Calculated properties

* otherwise clean Si(001)-2×1, reaction SiH3* → SiH2* + H* (decomposition of an adsorbed fragment; the group's H moves to a surface Si atom that is bonded to its site, and its Si atom bonds to a surface Si atom that is bonded to its site) at neighbouring atoms of two dimers in one row (Si-SiH3 and Si-H), 2.36 nm² cell: r²SCAN+rVV10 (remark: this method missed its lab check on barriers; a state with two lone dangling bonds may have a lower, spin-polarized form) barrier height 0.63 eV, energy barrier of the reverse step 0.83 eV
* non-defect O atom near the interface of a-InGaZnO4 with an a-SiO2 overlayer, 3.0 Å into the amorphous SiO2 from interface 2, total charge +1, reaction: O-H → H on another O, sought towards the channel's middle: DFT-r2SCAN (remark: one path at one site in one model; only H's modes are counted; not checked against measurements) ΔZPE of the forward barrier for H -0.140 eV, zero-point vibrational energy (ZPVE) correction to the forward barrier height, deuterium case -0.099 eV, ΔE_ZPE,rev (H) -0.147 eV, ΔZPE‡_rev (D) -0.104 eV, zero-point energy of the products minus that of the reactants, with hydrogen 0.007 eV, ZPE correction to the reaction energy (D) 0.005 eV
* gaseous Ca(allyl)⁻, anion of: (allyl)calcium: ωB97M-V//ωB97X-D3(BJ) GS spin multiplicity 1
* unsupported (011) nanosheet comprising 8 cationic layers of orthorhombic Pca21-ZrO2, polar axis c, with 3 HCl taken up on each face per 38 Å² cell: r²SCAN+rVV10 (remark: not checked against measurements; it may have no barrier to the lower form; some molecules are loosely bound and turn easily; sensitive to the arrangement of H; only metastable; the k-mesh can miss a band edge) bulk-referenced electron affinity (positive polarization face) 3.59 eV, electron affinity of the P− face measured from the bulk EC 4.76 eV